Simulation summary

## GaN, layered hexagonal, buckling suppressed by constraint, In dopant on 8.33% of cation sites, clamped to the wurtzite phase's (0001) plane at +1% biaxial strain, one quasi-random Ga44In4N48 cell
DFT-r2SCAN results
remark: not checked against measurements
energy relative to the wurtzite film: 513.1 meV per formula unit

## (Zn, Ti) co-doped layered hexagonal GaN with 16.7% Zn and 16.7% Ti on the cation sites, layers held flat, clamped to the wurtzite phase's (0001) plane at -2% biaxial strain, one quasi-random Ga32Zn8Ti8N48 cell
DFT-r2SCAN results
remark: not checked against measurements
energy relative to the wurtzite film: 507.8 meV per formula unit

## layered hexagonal (held flat) AlN with Ca on 8.33% of the cation sites and Zr on 8.33% of the cation sites, clamped to the wurtzite phase's (0001) plane at 0% biaxial strain, one quasi-random Al40Ca4Zr4N48 cell
DFT-PBEsol results
remark: not checked against measurements
energy relative to the wurtzite film: 319.6 meV per formula unit

## (Mg, Zr) co-doped layered hexagonal GaN with 8.33% Mg and 8.33% Zr on the cation sites, layers held flat, clamped to the wurtzite phase's (0001) plane at 0% biaxial strain, one quasi-random Ga40Mg4Zr4N48 cell
DFT-PBEsol results
remark: not checked against measurements
energy relative to the wurtzite film: 412.0 meV per formula unit

## (Mg, Hf) co-doped layered hexagonal GaN with 16.7% Mg and 16.7% Hf on the cation sites, layers held flat, clamped to the wurtzite phase's (0001) plane at -2% biaxial strain, one quasi-random Ga32Mg8Hf8N48 cell
r²SCAN+rVV10 results
remark: not checked against measurements
energy relative to the wurtzite film: 462.5 meV per formula unit

## (Mg, Si) co-doped layered hexagonal AlN with 8.33% Mg and 8.33% Si on the cation sites, layers held flat, clamped to the wurtzite phase's (0001) plane at +1% biaxial strain, one quasi-random Al40Mg4Si4N48 cell
HSE06 on r²SCAN+rVV10 geometries results
remark: not checked against measurements
energy relative to the wurtzite film: 344.2 meV per formula unit

## layered hexagonal Al0.75Sc0.25N kept flat, O substituting on 6.25% of the anion sites, with vacancies on 2.08% of the cation sites compensating, clamped to the wurtzite phase's (0001) plane at -3% biaxial strain, one quasi-random Al35Sc12N45O3 cell
DFT-r2SCAN results
remark: not checked against measurements
energy relative to the wurtzite film: 512.2 meV per formula unit

## AlN, layered hexagonal, buckling suppressed by constraint, Y dopant on 33.3% of cation sites, clamped to the wurtzite phase's (0001) plane at -3% biaxial strain, one quasi-random Al32Y16N48 cell
DFT-PBEsol results
remark: not checked against measurements
energy relative to the wurtzite film: 459.8 meV per formula unit